Simulation summary

With RPA@PBEsol, we obtain for IrPd2 (I4/mmm) (remark: doubtful: it includes the strain energy of another functional's geometry) a ΔHf of 0.11 eV atom⁻¹.
With WC, we obtain for Si3GeC4 (No. 8) (Cm order with 33% unlike pairs) (remark: doubtful: it includes the strain energy of another functional's geometry) a ΔHf of -0.09 eV atom⁻¹.
With SOGGA, we obtain for WScMg2O6 (No. 146) (R3 order with 12% unlike pairs) (remark: doubtful: it includes the strain energy of another functional's geometry) a ΔHf of -2.49 eV atom⁻¹.
With PBEsol, we obtain for Cu2LaMg (No. 225) a ΔHf of -0.11 eV atom⁻¹.
With SevenNet-l3i5 (machine-learned potential), we obtain for GaNiSc (No. 189) a ΔHf of -0.66 eV atom⁻¹.
Calculations on Co2Ru2NbZr (No. 44) with HSE06 (remark: doubtful: it includes the strain energy of another functional's geometry) yield a ΔHf of 0.07 eV atom⁻¹.
With PBEsol, we obtain for AgV6Se8 (No. 148) a ΔHf of -0.65 eV atom⁻¹.
With PET-OMat-S (machine-learned potential), we obtain for Pb3Hg5S8 (P3m1) a ΔHf of -0.21 eV atom⁻¹.
Calculations on NaAlS2 (I-42d) with HSE06 yield a ΔHf of -1.34 eV atom⁻¹.
Calculations on TiAl2BaO6 (No. 146) (R3 order with 67% unlike pairs) with HSE06 yield a ΔHf of -3.18 eV atom⁻¹.
Calculations on Ga2SSeTe (Pm) with LDA (remark: doubtful: it includes the strain energy of another functional's geometry) yield a ΔHf of -0.47 eV atom⁻¹.
Calculations on Au3NbSeTe3 (R3m) with HSE06 yield a ΔHf of -0.38 eV atom⁻¹.
With rMS-RPBEl, we obtain for PtV8 (No. 139) a ΔHf of -0.24 eV atom⁻¹.
With r2SCAN, we obtain for Nb2FeSr3O9 (No. 164) a ΔHf of -2.98 eV atom⁻¹.
Calculations on YInSTe (R-3m) with r²SCAN+rVV10 yield a ΔHf of -1.43 eV atom⁻¹.
Calculations on Mg2Y3Sn (P-3m1) with HSE06 yield a ΔHf of -0.42 eV atom⁻¹.
With r2SCAN, we obtain for Zr3NbGa2C2 (P-6m2) a ΔHf of -0.81 eV atom⁻¹.
With PBEsol, we obtain for IrV7 (No. 139) a ΔHf of -0.28 eV atom⁻¹.
Calculations on LiNbO3-type MgTiO3 (R3c) with r²SCAN+rVV10 (remark: doubtful: it includes the strain energy of another functional's geometry) yield a ΔHf of -3.32 eV atom⁻¹. When MgTiO3 (R-3) is measured, the formation enthalpy is -1573.6 kJ/mol.
Calculations on GaInNSb (No. 156) with WC (remark: doubtful: it includes the strain energy of another functional's geometry) yield a ΔHf of -0.03 eV atom⁻¹.
Calculations on Pd3IrY2 (No. 166) with r²SCAN+rVV10 yield a ΔHf of -0.78 eV atom⁻¹.
With LDA, we obtain for Al6AsSb5 (No. 25) a ΔHf of -0.21 eV atom⁻¹.
Calculations on Ta5PbGe6 (No. 65) with PET-OMat-S (machine-learned potential) yield a ΔHf of 0.11 eV atom⁻¹.
With PET-MAD-S 1.6 (machine-learned potential), we obtain for InGaAlSb3 (I4mm) a ΔHf of -0.01 eV atom⁻¹.
With r2SCAN, we obtain for K2SI3Br3 (No. 42) a ΔHf of -0.89 eV atom⁻¹.
With rev-vdW-DF2, we obtain for Cr3La2Si (No. 194) (remark: doubtful: it includes the strain energy of another functional's geometry) a ΔHf of 0.19 eV atom⁻¹.
With vdW-DF2, we obtain for MgY2Cu2 (P4/mbm) (remark: doubtful: it includes the strain energy of another functional's geometry) a ΔHf of -0.31 eV atom⁻¹.
With MACE-MPA-0+D3(BJ) (machine-learned potential), we obtain for LaGeTe3 (No. 162) a ΔHf of -0.72 eV atom⁻¹.
Calculations on Ni2Ru4Ti2B (No. 139) with LDA (remark: doubtful: it includes the strain energy of another functional's geometry) yield a ΔHf of -0.40 eV atom⁻¹.
Calculations on ZnAuBa (No. 63) with PET-OMAD-S (machine-learned potential) yield a ΔHf of -0.50 eV atom⁻¹.
With HSE06, we obtain for Al3Co2Cu (No. 139) a ΔHf of -0.32 eV atom⁻¹.
Calculations on Al8Pt2Rh3Ir3 (No. 42) (Fmm2 order with 71% unlike pairs) with MS1 (remark: doubtful: it includes the strain energy of another functional's geometry) yield a ΔHf of -1.09 eV atom⁻¹.